{"formula": "Si dangling bond (backed by two Si and one O) with added Br near the interface of SiO2 on Si0.75Ge0.25(001) strained to Si", "case": "within Si₀.₇₅Ge₀.₂₅, 0.8 Å from interface no. 2", "xc": "HSE06", "remark": "one site in one model; the site was built around H, so may be tight; a lower structure may be missing; not checked against measurements", "energy gain on capture of a free Br atom (positive if bound) without change of the charge state 0 [eV]": 1.47, "energy gain upon attaching an isolated bromine atom with the electron chemical potential at the VBM of Si₀.₇₅Ge₀.₂₅ [eV]": 1.16, "E_bind(Br) (isolated-atom reference, exothermic positive, E_F at midgap of Si₀.₇₅Ge₀.₂₅) [eV]": 1.47, "Br binding energy E_b (free-atom reference, positive if bound, E_F at the Si₀.₇₅Ge₀.₂₅ CBM) [eV]": 1.47}
{"formula": "carbon dangling bond (three silicon neighbors) with added bromine near the interface between SiO₂ and the polar faces of 4H-SiC", "case": "distance from interface 2 1.0 Å, within 4H-SiC, (000-1) C-face in contact with SiO₂", "xc": "HISS", "remark": "one site in one model; the site was built around H, so may be tight; a lower structure may be missing; not checked against measurements", "energy gain on capture of a free Br atom (positive if bound) without change of the charge state 0 [eV]": 0.52, "energy gained on binding a free Br atom with the Fermi level at the top of the 4H-SiC valence band [eV]": 0.52, "E_bind(Br) (isolated-atom reference, exothermic positive, E_F at midgap of 4H-SiC) [eV]": 0.52, "Br removal energy referenced to the free atom at E_F = E_v + E_g of 4H-SiC (positive if bound) [eV]": -0.96}
{"formula": "Si₄O₅N₂ on a Si(001) substrate", "case": "Si dangling bond (backed by three Si, a model of the Pb1 centre) with added Br near the interface, Si side of interface 2, d = 1.1 Å", "xc": "HISS", "remark": "one site in one model; the site was built around H, so may be tight; a lower structure may be missing; not checked against measurements", "energy gain on capture of a free Br atom (positive if bound) without change of the charge state 0 [eV]": 1.49, "binding energy relative to an isolated Br atom with the Fermi level at the Si valence band maximum (positive = bound) [eV]": 1.27, "binding energy relative to an isolated Br atom with the Fermi level at Si midgap (positive = bound) [eV]": 1.49, "binding energy relative to an isolated Br atom with the Fermi level at the Si conduction band minimum (positive = bound) [eV]": 1.49}